We ran harmonic transition-state theory on RPBE//rev-vdW-DF2 on Ru(CH₃)(ads) → Ru(CH₂)(ads) + H(ads) on the Ru(0001) surface and found that its log10(k1/s⁻¹), forward step, T = 200 °C is 4.2, its log10(k1/s⁻¹), forward step, T = 300 °C is 5.5, its log10(k1/s⁻¹), forward step, T = 400 °C is 6.4 and its log10 kb (s⁻¹ per site, unit coverages) at 300 °C is 8.0.
We ran r²SCAN+rVV10//rev-vdW-DF2 on the reaction HCl* + O* → OH* + Cl* on Si-terminated C54-TiSi2(111) (remark: the same calculation in rev-vdW-DF2 missed its lab check; a lower minimum lies just before the saddle; the top lies below the separated reactants or products) and found that its activation barrier from reactants adsorbed at infinite separation is -0.03 eV.
We ran binary-encounter-Bethe (BEB) theory on Hartree-Fock orbitals with an ωB97M-V threshold on gaseous Ta(SH)3 (name: tris(sulfanyl)tantalum) (remark: not checked against measurements; Hartree-Fock's electronic state may differ from DFT's; a ground state's spin is unsure) and found that its maximum total electron-impact ionization cross section is 16.4 Å² and its electron energy at the ionization cross section maximum is 62 eV.
We ran PBEsol on r²SCAN+rVV10 geometries on a free-standing (-111) film of 5 cation layers cut from monoclinic (P21/c) ZrO2 (2×1 cell, bare) (remark: not checked against measurements) and found that its surface energy (mean of both faces) is 1.08 J/m^2, its excess energy over the monoclinic bulk crystal (space group P21/c) is 300.0 meV per cation and its size of the vacuum-level shift from one face to the other is 0.00 eV.
When an O atom (bonded to 2 In, 1 Ga and 1 Zn at 1.90 to 2.25 Å) in amorphous indium gallium zinc oxide with an atomic ratio of In:Ga:Zn = 2:1:1 (no defects, quench #6) is calculated with HSE06 on r²SCAN geometries (remark: such values missed their lab check; a learned potential made the glass), the ¹⁷O QCC (C_Q) is -2.71 MHz.
We ran scalar-relativistic MP2 on a pair of neutral H and Fe atoms in vacuum (lowest state identified, atoms colliding head-on, vs. initial relative kinetic energy) (remark: not checked against measurements) and found that its internuclear separation at closest approach for E = 3 eV is 0.981 Å, its internuclear separation at closest approach for E = 10 eV is 0.804 Å, its internuclear separation at closest approach for E = 30 eV is 0.616 Å, its internuclear separation at closest approach for E = 100 eV is 0.4257 Å, its internuclear separation at closest approach for E = 300 eV is 0.2819 Å and its internuclear separation at closest approach for E = 1000 eV is 0.1525 Å.
We ran r²SCAN + T-matrix and Boltzmann transport on In on Si's site in β-Si3N4 in P63/m (charge -1, no free-carrier scattering, 1e20 defects/cm³) (remark: this method missed its lab check on dopants that give free carriers; this method makes the pure crystal's conductivity far too high) and found that its mean phonon-defect scattering rate at 2 THz (mass perturbation only) is 1.6 ns⁻¹, its mean phonon-defect scattering rate at 3 THz (mass perturbation only) is 15 ns⁻¹, its mean phonon-defect scattering rate at 4 THz (mass perturbation only) is 59 ns⁻¹, its mean phonon-defect scattering rate at 6 THz (mass perturbation only) is 190 ns⁻¹, its mean phonon-defect scattering rate at 8 THz (mass perturbation only) is 91 ns⁻¹ and its mean phonon-defect scattering rate at 12 THz (mass perturbation only) is 65 ns⁻¹.
We ran PBEsol ΔSCF on r²SCAN geometries on the oxygen–fluorine complex (O_N–F_O) in sinoite (disilicon dinitride oxide) (charge 0, atom: Si with 1 F at 1.64 Å, 2 N at 1.77 Å and 1 Si at 2.46 Å, 1.1 Å from the defect) (remark: such values missed their lab check; the frozen core may make Si's shifts 10 to 20% too large) and found that its Si 2p core-electron binding energy shift (ΔCEBE) relative to the pristine lattice is -0.13 eV.
We ran r²SCAN on an In atom (with a share of the trapped electrons; neighbours O at 2.14, 2.14 and 2.18 Å; nearest metal In at 2.96 Å; 1.87 Å from the defect) at an O vacancy (charge 0; the missing O was bonded to 3 In; nearest metals In at 1.9 Å, In at 2.0 Å, In at 3.0 Å, Zn at 3.3 Å and In at 3.6 Å) in a-InGaZnO₄ at a low density of 4.75 g/cm³ (remark: not checked against measurements; a learned potential made the glass; with the core hole its sign may differ) and found that its initial-state In 1s binding energy relative to the average for indium in the defect-free film is 0.06 eV and its initial-state indium 1s core-electron binding energy minus that of the same atom without the defect is 0.07 eV.
When an N dangling bond (backed by two Si) near the interface of Si3N4 on Si(001) (3.3 Å into the amorphous Si3N4 from interface 1, total charge 0, reaction: N• + H2 → N-H + H) is calculated with r²SCAN+rVV10 (remark: one path at one site in one model; an end point may not be fully relaxed; more than one step, with one saddle converged; not checked against measurements), the backward barrier is 0.34 eV.
We ran r²SCAN on a Ga atom (neighbours O at 1.80, 1.84 and 1.87 Å; nearest metal Zn at 2.89 Å; 1.73 Å from the defect) with the most spin in its sphere at an O vacancy (charge +1; the missing O was bonded to 2 Ga and 1 Zn; nearest metals Ga at 1.7 Å, Zn at 1.9 Å, Zn at 2.5 Å, Ga at 3.2 Å and Zn at 3.6 Å) in amorphous Ga-Zn mixed oxide with a molar Ga-to-Zn ratio of 1:2 (remark: a learned potential made the glass; this form is never the stable one in HSE06) and found that its integrated s spin density within the atom's PAW sphere is 0.071 electrons, its p component of the local spin magnetization in the PAW sphere is 0.094 electrons and its d-projected spin population within the atomic PAW sphere is 0.009 electrons.
We ran ωB97X-D3(BJ) on gaseous GaCl⁺ (doublet, cation of: gallium monochloride) and found that its net atomic charge of gallium in the Hirshfeld scheme is 0.94 e, its net atomic charge of chlorine in the Hirshfeld scheme is 0.06 e, its Hirshfeld atomic spin population of gallium is 0.73 and its Hirshfeld atomic spin population of chlorine is 0.27.
When a single copper adatom at the B-type step edge, with its triangular microfacet, on platinum (111) is calculated with r²SCAN+rVV10 (remark: the slab's magnetism may be an artefact), the E(step foot) − E(terrace) is -0.674 eV.
We ran r²SCAN with spin–orbit coupling on orthorhombic LiCaGe₂ in Pnma (geometry optimized at the r²SCAN level, axis convention b < a < c) and found that its ⟨vF⟩ is 4.58 ×10⁵ m/s.
We ran PBEsol ΔSCF on r²SCAN+rVV10 geometries on a Si atom (in C3H9Si; bonded to 3 C, and to O of the surface) of the adsorbed product of the step O-H* + SiMe3Cl → O-SiMe3* + HCl on α-cristobalite SiO2(101) with 4.9 single silanols per nm² (coverage 0.61 per nm²) (remark: its lab check passed, but had no case like this; the product may have lower forms) and found that its Si 2p3/2 core-electron binding energy (CEBE) from the adsorbate-free substrate's vacuum level on a scale anchored to one measured line is 106.36 eV and its Si 2p3/2 core-level shift with respect to the substrate line is -2.04 eV.
When the gas-phase dissociation HfCl4(thf) → HfCl3(thf) + Cl (thf: tetrahydrofuran) is calculated with r²SCAN-D4//ωB97X-D3(BJ) (remark: not checked against measurements), the dissociation energy at 0 K is 5.16 eV.